A freestanding sheet of monoclinic Pt3Hf2S7Se3 [Cm] (1-layer-thick film) was studied in HSE06+D3(BJ), where its theoretical band gap equals 1.52 eV.
A sheet of W3MoS8 [Pm] (1 layer) was studied in rev-vdW-DF2, where its conduction band minimum below the vacuum level equals 4.16 eV.